Simulation summary

[HSE12s] Mo3Ag [P2/m]: frequency of the lowest Γ-point optical mode (negative values denote imaginary frequencies) = 60.86 cm⁻¹
[SG4] Sr2ThCu2S5 [C2/m]: frequency of the lowest Γ-point optical mode (negative values denote imaginary frequencies) = 58.74 cm⁻¹
[r2SCAN+D3(BJ)+SOC] Nb2CSe2 [C2/m]: theoretical band gap = 0.00 eV
[DFT (PBEsol)] BiTeS [C2/m], +1.2% uniaxial strain along [010] (remark: doubtful): first-shell S bond distance (max.) = 2.990 Å